Ge3Si7 [Imm2] (+1.5% biaxial strain in the (001) plane) was studied in r²SCAN, where its reciprocal of the direction-averaged inverse hole effective mass equals 0.174 m_e, its strain energy E_s equals 4.922 meV per atom and its avg. in-plane stress (+ = tension) equals 2.467 GPa.